- KCaPd2H4 in P4/mmm: r²SCAN calculated density 4.64 g cm⁻³, energy relative to competing phases 16 meV per atom, cohesive energy (E<sub>coh</sub>) 3.03 eV/atom, density of states at the Fermi level 0.16 per eV per atom
- Cs<sub>2</sub>CrCl<sub>6</sub> in I4/mmm, gap: HSE06, wavelength: 589, thickness: 500: r2SCAN+rVV10 with independent particles and HSE06's gap high-frequency dielectric constant ε<sub>∞</sub> in the independent-particle approximation 3.89
- InAlSiO<sub>4</sub> in Pna2<sub>1</sub>: r²SCAN energy relative to competing phases 35 meV per atom
- LiAgI2 in P-4m2: r2SCAN+rVV10 formation energy -0.80 eV/atom
- Ra<sub>3</sub>Ga<sub>3</sub>NbSi<sub>2</sub>O<sub>14</sub> in P321: r²SCAN volume 14.8 Å³ per atom
- SrYNi2P2 in P63/mmc: r²SCAN magnetization M 0.00 μB/atom
- AlBS<sub>3</sub> in P-31m: r2SCAN+D4 magnetization M 0.00 μB/atom
- Ti2AlB2 in R-3m: r²SCAN formation energy -0.79 eV/atom
- LiAgSn<sub>2</sub>Te<sub>3</sub> in R3m: GGA-PBE magnetization M 0.00 μB/atom
- AgSbP<sub>2</sub>Se<sub>6</sub> in P2<sub>1</sub>: r²SCAN calculated density 4.89 g cm⁻³, energy relative to competing phases 23 meV per atom, cohesive energy (E<sub>coh</sub>) 2.91 eV/atom
- Rb<sub>2</sub>Pd<sub>3</sub>S<sub>4</sub> in Fmmm, temperature: 600, bands: hse06, doping: 21: Boltzmann transport with scattering in proportion to the density of states (r2SCAN's bands fitted to HSE06's, with spin-orbit coupling) Seebeck coefficient α with DOS-proportional scattering at an n-type doping level of 10²¹ cm⁻³ and 600 K -94 μV K⁻¹, p-type Seebeck coefficient S (p = 10²¹ cm⁻³, T = 600 K, τ⁻¹ ∝ DOS) 111 μV K⁻¹
- α-ZrNCl: a calculation of effective masses (r2SCAN on HSE06+D3's structure, without spin-orbit coupling) minimum directional electron effective mass 0.35 m_0, electron density-of-states effective mass 1.56 m_0, energy of the next band above the CBM at the same k-point, relative to the CBM 1.23 eV, minimum interband spacing to the next-higher band over near-edge electron states 1.04 eV, average hole effective mass 0.76 m_0, hole effective mass in the lightest direction 0.38 m_0
- AlCrTe<sub>2</sub> in I-42d: r2SCANh electronic band gap (r2SCANh hybrid meta-GGA) 1.93 eV, E<sub>g</sub>,dir − E<sub>g</sub> (r2SCANh) 0.06 eV
- BaHfS<sub>3</sub> in P6<sub>3</sub>/mmc: r²SCAN calculated density 5.36 g cm⁻³, cohesive energy (E<sub>coh</sub>) 5.53 eV/atom
- ordered BiI<sub>0.5</sub>Br<sub>0.5</sub> in C2/m, temperature: 600, bands: hse06: Boltzmann transport with scattering in proportion to the density of states (r2SCAN's bands fitted to HSE06's, with spin-orbit coupling) thermoelectric power of the undoped compound at 600 K, with relaxation time inversely proportional to the density of states -55 μV K⁻¹
- ThPd<sub>2</sub>H in I4/mmm: r2SCAN+rVV10 calculated density 11.73 g cm⁻³, energy relative to competing phases 106 meV per atom, cohesive energy (E<sub>coh</sub>) 5.11 eV/atom, density of states at the Fermi level 0.46 per eV per atom